{"formula": "Ta9Nb2", "sg": "C2/m", "xc": "v2-sregTM", "calculated bandgap energy [eV]": 0.00}
{"formula": "iridium diboride", "sg": "No. 59", "case": "(100) slab, 4.7 Å thick layer", "xc": "HSE06", "remark": "doubtful", "WF [eV]": 5.86}
{"formula": "G-phase MnAl12", "xc": "PBEsol", "density of states within about 0.4 eV of the Fermi energy [states/eV per atom]": 0.313}
{"formula": "Pt2CoRu5Al8", "sg": "No. 139", "xc": "r2SCAN", "density of states within about 0.4 eV of the Fermi energy [states/eV per atom]": 0.449, "mixing energy relative to PtCo3Al4 and PtRu3Al4 in the P4/mmm structure [meV atom⁻¹]": -15.58}